Compound  Case  Method  Remark  Result
a-Al2O3/a-In3GaZn2O8 interface with a nearby oxygen vacancy  2.2 Å into the amorphous Al2O3 from interface 1, total charge +1, reaction: H in the O vacancy → the vacancy + H on a nearby anion  HISS  one path at one site in one model; an end point may not be fully relaxed; more than one step, with one saddle converged; the path dips below its start; the reactants have a lower arrangement; not checked against measurements  ΔE‡ (forward) 3.25 eV
Si4O5N2/Si(001) interface  Si dangling bond (backed by three Si, a model of the Pb1 centre) near the interface, 1.0 Å into the Si from interface 2, total charge 0, reaction: Si-H + H′2 → Si-H′ + HH′  r²SCAN+rVV10  one path at one site in one model; an end point may not be fully relaxed; the same calculation in HSE06 missed its lab check  ΔE‡ (forward) 3.19 eV; Ea,rev 3.19 eV; total-energy change from initial to final state 0.00 eV
missing O atom near the interface of amorphous SiO2 with amorphous InGaZnO4, atomistic model 2  5.4 Å into the amorphous SiO2 from interface 1, total charge 0, reaction: Si-Si + NH3 → Si-NH2 + H-Si  RPBE  one path at one site in one model; not checked against measurements  ΔE‡ (forward) 2.21 eV; Ea,rev 1.67 eV; total-energy change from initial to final state 0.54 eV
regular Ga-O bond near the a-Al2O3/a-InGa3Zn2O8 interface  0.9 Å into the amorphous InGa3Zn2O8 from interface 2, total charge 0, reaction: Ga-O + H2 → Ga-H + H-O  RPBE  one path at one site in one model; not checked against measurements  ΔE‡ (forward) 0.90 eV; Ea,rev 0.29 eV; total-energy change from initial to final state 0.61 eV
O vacancy near the interface of HfO2/SiO2 on the Si(001) substrate  1.1 Å into the amorphous HfO2 from interface 2, the first interface of SiO2 with HfO2, total charge 0, reaction: the O vacancy + H2 → 2 H on its cations  HSE06  one path at one site in one model; the start was held apart, and is no minimum; the H2 is bound to the site; a doubtful saddle; no saddle lies above both ends; not checked against measurements  ΔE‡ (forward) 0.00 eV
a-HfO2/a-In2O3 interface with a nearby oxygen vacancy  6.5 Å into the amorphous In2O3 from interface 2, total charge 0, reaction: the O vacancy + H2 → 2 H on its cations  HISS  one path at one site in one model; not checked against measurements  ΔE‡ (forward) 0.50 eV; Ea,rev 1.15 eV; total-energy change from initial to final state -0.65 eV
a regular O atom near the interface of amorphous Al2O3 on amorphous InGaZnO4  2.4 Å into the amorphous InGaZnO4 from interface 1, total charge +1, reaction: O-H → H on another O, sought towards the channel's middle  HISS  one path at one site in one model; may include a change elsewhere in the stack; not checked against measurements  ΔE‡ (forward) 0.26 eV
regular Hf-O bond near the a-HfO2/a-InGaZn4O7 interface  0.9 Å into the amorphous HfO2 from interface 1, total charge 0, reaction: Hf-O + H2 → Hf-H + H-O  r2SCAN  one path at one site in one model; the reactants have a lower arrangement; not checked against measurements  ΔE‡ (forward) 0.22 eV; total-energy change from initial to final state -0.59 eV
SiO2/Si(001) interface  Si dangling bond (backed by three Si, a model of the Pb1 centre) near the interface, 0.6 Å into the Si from interface 2, total charge 0, reaction: Si-H + HCl → Si-Cl + H2  HSE06  one path at one site in one model; not checked against measurements  ΔE‡ (forward) 1.08 eV; Ea,rev 1.69 eV; total-energy change from initial to final state -0.61 eV
O vacancy in the interfacial region of orthorhombic Hf0.5Zr0.5O2(100) on amorphous SiO2  0.3 Å into the orthorhombic Hf0.5Zr0.5O2 from interface 1, total charge +1, reaction: H in the O vacancy → the vacancy + H on a nearby anion  r2SCAN  one path at one site in one model; not checked against measurements  ΔE‡ (forward) 1.32 eV; Ea,rev 0.71 eV; total-energy change from initial to final state 0.60 eV
a Ge dangling bond (backed by two Ge and one O) near the interface of Al2O3 on Ge(001)  0.3 Å into the Ge from interface 2, the lower (001) face of Ge against Al2O3, total charge 0, reaction: Ge• + H2 → Ge-H + H  r²SCAN+rVV10  one path at one site in one model; the released atom ends up bonded, not free; an end point may not be fully relaxed; more than one step, with one saddle converged; the path dips below its start; not checked against measurements  ΔE‡ (forward) 0.92 eV
a-HfO2/a-InGa3Zn2O8 interface with a nearby oxygen vacancy  2.0 Å into the amorphous HfO2 from interface 2, total charge +1, reaction: H in the O vacancy → the vacancy + H on a nearby anion  r2SCAN  one path at one site in one model; may include a change elsewhere in the stack; not checked against measurements  ΔE‡ (forward) 2.39 eV
O vacancy near the interface of the (001) face of monoclinic HfO2 on amorphous SiO2  5.9 Å into the monoclinic HfO2 from interface 1, total charge 0, reaction: among the atoms of the O vacancy + H2, a step that breaks Hf-H, Hf-H and Hf-H and forms Hf-H and Hf-H  r²SCAN+rVV10  one path at one site in one model; a more direct path may be much lower; not checked against measurements  ΔE‡ (forward) 0.26 eV; Ea,rev 0.14 eV
threefold-coordinated Si with back bonds to one Ge, one O and one Si near the interface of HfO2/SiO2 on Si-strained Si0.75Ge0.25(001)  0.6 Å into the Si0.75Ge0.25 from interface 1, the upper (001) face of Si0.75Ge0.25 against SiO2, total charge 0, reaction: Si• + H2S → Si-SH + H  LC-ωPBE  one path at one site in one model; the released atom ends up bonded, not free; an end point may not be fully relaxed; more than one step, with one saddle converged; not checked against measurements  ΔE‡ (forward) 0.54 eV
a Si dangling bond (backed by two C and one N) near the interface of nitrided SiO2 on 4H-SiC(11-20)  0.6 Å into the 4H-SiC from interface 2, total charge 0, reaction: Si• + NH3 → Si-NH2 + H  LC-ωPBE  one path at one site in one model; the bonds that change differ from those named; an end point may not be fully relaxed; not checked against measurements  ΔE‡ (forward) 1.67 eV; Ea,rev 0.71 eV; total-energy change from initial to final state 0.96 eV
an O vacancy near the interface of amorphous Al2O3 on bixbyite In2O3(001)  2.5 Å into the bixbyite In2O3 from interface 2, total charge +1, reaction: H in the O vacancy → the vacancy + H on a nearby anion  r2SCAN  one path at one site in one model; not checked against measurements  ΔE‡ (forward) 1.74 eV
a-HfO2/a-InGaZnO4 interface with a nearby oxygen vacancy  1.0 Å into the amorphous InGaZnO4 from interface 1, total charge +1, reaction: H in the O vacancy → the vacancy + H on a nearby anion  r2SCAN  one path at one site in one model; may include a change elsewhere in the stack; not checked against measurements  ΔE‡ (forward) 0.63 eV
As dangling bond (backed by two Ga and one As) near the interface of Al2O3 on As-terminated GaAs(001)  1.2 Å into the GaAs from interface 1, the upper As-terminated (001) face of GaAs against Al2O3, total charge 0, reaction: As• + H2 → As-H + H  r2SCAN  one path at one site in one model; a route with other bond changes is lower; the released atom ends up bonded, not free; not checked against measurements  ΔE‡ (forward) 0.73 eV; Ea,rev 0.50 eV
a-Al2O3/a-InGaZn4O7 interface with a nearby oxygen vacancy  0.7 Å into the amorphous Al2O3 from interface 1, total charge +1, reaction: H in the O vacancy → the vacancy + H on a nearby anion  r2SCAN  one path at one site in one model; not checked against measurements  ΔE‡ (forward) 1.75 eV
S vacancy in the near-interface region of amorphous SiO2 on a single MoS2 layer  1.5 Å into the monolayer MoS2 from interface 1, total charge +2, reaction: H in the S vacancy + H on a nearby anion → the vacancy + H2  HISS  one path at one site in one model; the H2 is bound to the site; not checked against measurements  ΔE‡ (forward) 0.32 eV; Ea,rev 0.10 eV; total-energy change from initial to final state 0.22 eV
an N dangling bond (backed by two Ga and one Al) near the interface of Si3N4 on the polar faces of Al0.25Ga0.75N  1.0 Å into the Al0.25Ga0.75N from interface 2, the N face, (000-1), of Al0.25Ga0.75N against Si3N4, total charge 0, reaction: N• + H2 → N-H + H  r2SCAN  one path at one site in one model; the bonds that change differ from those named; the released atom ends up bonded, not free; an end point may not be fully relaxed; more than one step, with one saddle converged; the path dips below its start; not checked against measurements  ΔE‡ (forward) 0.32 eV
•N≡Ga3 center near the interface of Al2O3 on GaN(0001)  1.1 Å into the GaN from interface 2, the N face, (000-1), of GaN against Al2O3, total charge 0, reaction: N• + H2 → N-H + H  HSE06  one path at one site in one model; the start was held apart, and is no minimum; the released atom ends up bonded, not free; a doubtful saddle; no saddle lies above both ends; not checked against measurements  ΔE‡ (forward) 0.00 eV
an In dangling bond (backed by two As and one O) near the interface of HfO2 on In-terminated InAs(001)  0.3 Å into the InAs from interface 1, the upper cation-terminated (001) face of InAs against HfO2, total charge +1, reaction: In-H + H on an anion → bare In + H2  HISS  one path at one site in one model; an end point may not be fully relaxed; not checked against measurements  ΔE‡ (forward) 0.95 eV
Ge dangling-bond defect (three Si nearest neighbors) near the interface of SiO2 with (001)-oriented relaxed Si0.75Ge0.25  0.5 Å into the Si0.75Ge0.25 from interface 2, total charge +1, reaction: Ge-H + H in a bond of the channel → bare Ge + H2  HISS  one path at one site in one model; the reactants have a lower arrangement; the same calculation in HSE06 missed its lab check  ΔE‡ (forward) 1.03 eV; total-energy change from initial to final state 0.19 eV
•N≡Ga3 center near the interface of Al2SiO5 on GaN(0001)  1.0 Å into the GaN from interface 2, the N face, (000-1), of GaN against Al2SiO5, total charge 0, reaction: N• + H2 → N-H + H  r²SCAN+rVV10  one path at one site in one model; not checked against measurements  ΔE‡ (forward) 0.21 eV; Ea,rev 0.58 eV; total-energy change from initial to final state -0.37 eV
a-HfO2/a-In3GaZn2O8 interface with a nearby oxygen vacancy  6.3 Å into the amorphous In3GaZn2O8 from interface 2, total charge +2, reaction: H in the O vacancy + H on a nearby anion → the vacancy + H2  r2SCAN  one path at one site in one model; not checked against measurements  ΔE‡ (forward) 1.43 eV
a regular Al-O bond near the interface of Al2O3 on As-terminated In0.5Ga0.5As(001)  1.0 Å into the amorphous Al2O3 from interface 1, the upper As-terminated (001) face of In0.5Ga0.5As against Al2O3, total charge 0, reaction: Al-O + HF → Al-F + H-O  RPBE  one path at one site in one model; the bonds that change differ from those named; not checked against measurements  ΔE‡ (forward) 1.19 eV; Ea,rev 0.83 eV; total-energy change from initial to final state 0.36 eV
•N≡Ga3 center near the interface of SiO2 on GaN(1-100)  0.7 Å into the GaN from interface 2, total charge 0, reaction: N• + H2 → N-H + H  r2SCAN  one path at one site in one model; not checked against measurements  ΔE‡ (forward) 0.20 eV; Ea,rev 0.51 eV; total-energy change from initial to final state -0.32 eV
O vacancy in the interfacial region of orthorhombic Hf0.5Zr0.5O2(100) on amorphous Al2O3  0.0 Å into the amorphous Al2O3 from interface 1, total charge 0, reaction: among the atoms of the O vacancy + H2, a step that breaks Al-H and Al-H and forms Zr-H and Hf-H  r2SCAN  one path at one site in one model; a more direct path may be much lower; a higher saddle may be missing; more than one step, with one saddle converged; not checked against measurements  ΔE‡ (forward) 1.07 eV
a Si dangling bond (backed by three Si) near the interface of Al2O3 on Si(001)  0.9 Å into the Si from interface 1, the upper (001) face of Si against Al2O3, total charge 0, reaction: Si-H + HF → Si-F + H2  HISS  one path at one site in one model; the bonds that change differ from those named; not checked against measurements  ΔE‡ (forward) 2.00 eV; Ea,rev 2.05 eV; total-energy change from initial to final state -0.05 eV
an O vacancy near the interface of amorphous HfO2 on monolayer MoS2  1.1 Å into the amorphous HfO2 from interface 1, total charge +1, reaction: H in the O vacancy → the vacancy + H on a nearby anion  r²SCAN+rVV10  one path at one site in one model; may include a change elsewhere in the stack; not checked against measurements  ΔE‡ (forward) 0.94 eV